Simulation summary

Q: What does hybrid DFT (HSE06) give for calcium gallium oxide (Ca2Ga2O5) (space group Ima2) ((001) plane strained biaxially by -1%)?
A: The calculated Eg^dir is 4.149 eV.

Q: What does HSE06+D3 give for TlGaSSe (space group P63mc) (+2.4% uniaxial strain along [11-20])?
A: The calculated Eg^dir is 0.839 eV, the strain energy Es is 3.081 meV/atom and the uniaxial stress σ (positive in tension) is 1.605 GPa.

Task: estimate the DFT (r2SCAN) result for AgC2N3 (space group Cmcm).
Answer: calculated Eg^dir 3.428 eV

Q: What does RS-DDH+SOC give for C6H12Se2 (space group P-1)?
A: The calculated Eg^dir is 4.263 eV.

Task: estimate the HSE03 result for zinc gallium aluminum oxide (Zn4GaAlO7) (space group P63/mmc).
Answer: calculated Eg^dir 2.660 eV

Task: estimate the HISS+SOC result for In2GaBAs4 (space group I-42m).
Answer: calculated Eg^dir 0.838 eV

Q: What does PBE0@PBE give for barium strontium zirconium oxide (BaSrZr2O6) (space group Imm2) (-1% [100] uniaxial strain)?
A: The calculated Eg^dir is 6.146 eV.

Q: What does hybrid DFT (HSE06) give for Mg2Zn2S2TeSe (space group Pm)?
A: The calculated Eg^dir is 2.066 eV and the median ħω of optical transitions is 6.902 eV.

Task: estimate the evGW0@r2SCAN result for Rb2Pt4SeS5 (space group Cm).
Answer: calculated Eg^dir 2.290 eV

Q: What does TASK give for Sb2Se2Te (space group R-3m) (ε = +2% along [11-20], all other strain components zero)?
A: The calculated Eg^dir is 0.984 eV.

Task: estimate the DFT (r2SCAN) result for InSbS2 (space group C2/m) (in the unit cell of InSbSe2).
Answer: calculated Eg^dir 0.839 eV

Task: estimate the hybrid DFT (HSE06) result for Sn4S3Te (space group Amm2) ((100) plane strained biaxially by +1.6%, remaining dimensions unchanged).
Answer: calculated Eg^dir 0.236 eV